Computed values

[DFT (PBEsol)] CdZn2S3 (space group Cc), at 4 GPa (remark: without LO-TO splitting): highest phonon wavenumber at q = 0 (without LO–TO splitting) = 356 cm^-1
[DFT (PBEsol)] BaLaMnO₄ (space group I4mm, tetragonal): formation energy per atom = -2.69 eV atom⁻¹
[DFT (r2SCAN)] Lu₂N (space group R3̄m, rhombohedral): V/N = 18.5 Å³ per atom
[hybrid DFT (HSE06)] GeIn₄Sb₂Se (space group I4̄2m, tetragonal): calculated minimum direct band gap = 0.227 eV